Computed values

BLYP gives PbSe2 (space group I4/mcm) a calculated energy separation between the highest filled and lowest empty states of 0.000 eV.
SCAN+rVV10 gives Cl substituting for Se (ClSe) in HfGeSe (space group P4/nmm) (substitution level 1/16) a calculated energy separation between the highest filled and lowest empty states of 0.000 eV.
HSE06 gives Ga substituting for Sn in PbSnS2 (space group P-1) (1 in 8) a calculated energy separation between the highest filled and lowest empty states of 0.000 eV.
DD-r2SCANH gives Cl substituting for O (ClO) (site 2 of 3) in ZrMoO5 (space group C2/c) (substitution level 1/20) a calculated energy separation between the highest filled and lowest empty states of 3.293 eV and a net magnetic moment of the simulation cell (spin only) of 1 μ_B.
SOGGA gives the neutral Tl vacancy (VTl) in NiTl2OsO6 (space group Fm-3m) (40 atoms/cell) (remark: not the ground state; doubtful: the moment doesn't fit the electron count, so bands are partly filled on this k-mesh) a calculated energy separation between the highest filled and lowest empty states of 0.000 eV.
r2SCAN50 predicts that ZnV2O4 (space group R3m) has a calculated energy separation between the highest filled and lowest empty states of 7.154 eV and a largest local magnetic moment (spin contribution) of 1.694 μ_B. In the lab, ZnV2O4 (phase not stated) shows an ordered moment of 0.8 μB (for V, 4.2 K).
rSCAN gives the neutral As vacancy (VAs) (site 8 of 8) in Ga3Al5As8 (space group Pm) (32 atoms/cell) a calculated energy separation between the highest filled and lowest empty states of 0.000 eV.
optPBE-vdW gives a neutral Sc self-interstitial (Sc_i) in Sc7NiCl12 (space group R-3) (40 atoms/cell) (remark: doubtful: the moment doesn't fit the electron count, so bands are partly filled on this k-mesh) a calculated energy separation between the highest filled and lowest empty states of 0.000 eV.
DD-PBE0 gives a neutral H interstitial in Rb2PdH6 (space group Fm-3m) (36-atom cell) a calculated energy separation between the highest filled and lowest empty states of 3.252 eV, a net magnetic moment of the simulation cell (spin only) of 1 μ_B and a largest local magnetic moment (spin contribution) of 0.232 μ_B.
AM05 gives Cu substituting for Ag (CuAg) (next to 3 Te) in Rb2Ag2SeTe (space group P-6m2) (substitution level 1/8) a calculated energy separation between the highest filled and lowest empty states of 0.058 eV.
LDA predicts that Sc substituting for Cr (ScCr) in hexagonal CrSi2 (substitution level 1/9) (remark: doubtful: the moment doesn't fit the electron count, so bands are partly filled on this k-mesh) has a calculated energy separation between the highest filled and lowest empty states of 0.000 eV.
PBEsol gives As substituting for Ge (AsGe) in HfPtGe (space group Pnma) (substitution level 1/8) a calculated energy separation between the highest filled and lowest empty states of 0.000 eV.